First-principles data

| Compound | Space group | System | Theory | Remark | Result |
|---|---|---|---|---|---|
| cubic ordered InP0.5As0.5 | F-43m | under biaxial strain of -2.4% in the (001) plane, other dimensions fixed | GLLB-SC | - | calculated smallest direct gap 0.960 eV |
| Fe3TlSn | Pnma | - | PBE | - | formation energy 0.27 eV/atom |
| Pb5SeTe4 | I4/mmm | - | PET-OMat-S (machine-learned potential) | - | volume 34.4 Å³/atom |
| LiFeN | P63mc | -0.75% uniaxial strain along [0001] | PBEsol | - | lattice constant a 2.936 Å; lattice constant c 8.353 Å; density 4.090 g/cm³; mean distance to the nearest neighbour 1.915 Å; shortest distance from Fe to its first shell of neighbours 1.760 Å; longest distance from Fe to its first shell of neighbours 1.760 Å |
| rhombohedral Ga5AlN6 | R3 | (0001) plane strained biaxially by -0.8% | GFN1-xTB (tight binding) | - | volume 12.7 Å³/atom |
| WSnS2Se2 | P-6m2 | - | PBE+D3(BJ) | - | volume 20.7 Å³/atom |
| SrCaMnF6 | Aea2 | - | PBE+U | - | volume 14.6 Å³/atom |
| orthorhombic NaYZr2O6 | Amm2 | under 6 GPa | PBE | - | volume 13.6 Å³/atom |
| rhombohedral Al4P2AsSb | R3m | - | PBEsol+D3 | - | volume 23.0 Å³/atom |
| cubic MoGa | P2_13 | keeping the MoSi lattice | TPSS | - | density of states within about 0.2 eV of the Fermi level 0.648 states/eV per atom |
| tetragonal calcium titanate (CaTiO3) | P4mm | keeping the PbTiO3 lattice | PBEsol | without LO-TO splitting | highest zone-center phonon 670 cm-1 |
| CsCl-type TmZn | - | - | LDA | - | magnetic moment 0.59 μB/atom |
| orthorhombic YGe | Cmcm | keeping the ScGe lattice | PBE | - | mean distance to the nearest neighbour 2.670 Å; mean distance from the Y site to its 7 nearest neighbours 2.877 Å |
| hexagonal B6N5As | P-6m2 | - | GFN1-xTB (tight binding) | doubtful: it relaxed to a cell whose proportions differ from the given one's by over 8% | lowest optical phonon at the zone centre (negative if imaginary) -894.8 cm⁻¹ |
| hexagonal mercury (Hg) | P6_3/mmc | - | PBEsol | doubtful: the cell is unstable against strain in DFT | elastic constant C11 6.22 GPa; elastic constant C12 51.84 GPa; elastic constant C13 24.94 GPa; elastic constant C33 34.78 GPa; elastic constant C44 -2.31 GPa |
| monoclinic ordered Ge1.5Si1.5N4 | Pm | under biaxial strain of +1.5% in the (001) plane, other dimensions fixed | MACE-MPA-0 (machine-learned potential) | - | energy relative to the unstrained cell 7.346 meV/atom; mean in-plane stress, positive in tension 6.536 GPa |
| Bi2Mn2O3Se2 | I4/mmm | +1% uniaxial strain along [100] | PBE | not the ground state | volume 17.5 Å³/atom |
| InAl2BN4 | Pm | - | optB88-vdW | doubtful: it includes the strain energy of another functional's geometry | formation energy -0.91 eV/atom |
| rhombohedral TaZrCN | R3m | - | PBEsol | - | density of states within about 0.2 eV of the Fermi level 0.296 states/eV per atom; mean Fermi velocity 7.628 10⁵ m/s |
| MnFePd6 | P4/mmm | - | PBE | - | magnetic moment 1.11 μB/atom |
| tetragonal ordered Ga0.5Al0.5P | P-4m2 | [100] axis strained uniaxially by +3% | PBEsol | doubtful | static dielectric constant 11.8 |
| Si3GeN4SeO | P1 | +1.5% biaxial strain in the (100) plane | revTPSS | - | electron effective mass 0.42 m_e |
| rhombohedral Zn2SnGeO6 | R3 | (0001) plane strained biaxially by -2% | optB88-vdW | - | calculated smallest direct gap 1.967 eV |
| monoclinic LuGa3O6 | Cm | - | r2SCAN | - | electron effective mass 0.31 m_e |
| monoclinic SnGe3Si2N8 | Pm | [100] axis strained uniaxially by -0.5% | PBEsol | doubtful | hole mass (harmonic mean over directions) 1.591 m_e |
| cubic BaLaNi2S6 | Fm-3m | - | PBEsol | - | formation energy -1.02 eV/atom |
| tetragonal SrCaTi2O6 | I-42m | (001) plane strained biaxially by -1.2% | PBEsol | doubtful | electron effective mass 0.85 m_e |
| Y2CoSiGe | C2/m | - | PBE | - | largest spin moment on one atom 0.000 μB |
| rutile lead dioxide | - | [001] axis strained uniaxially by -3% | PBEsol | - | energy relative to the unstrained cell 7.215 meV/atom; uniaxial stress, positive in tension -5.616 GPa |
| orthorhombic silicon carbide (SiC) | Pmma | - | GFN1-xTB (tight binding) | doubtful: it relaxed to a cell whose proportions differ from the given one's by over 8% | density of states within about 0.2 eV of the Fermi level 0.167 states/eV per atom; mean Fermi velocity 7.080 10⁵ m/s |
| orthorhombic GeSiCSn | Pmn2_1 | [001] axis strained uniaxially by -2% | LDA | doubtful: the gap is so narrow that the bands may be crossed or inverted | calculated smallest direct gap 0.131 eV |
| orthorhombic GdBiFe2O6 | Pmc2_1 | - | PBE+U | - | largest spin moment on one atom 6.840 μB |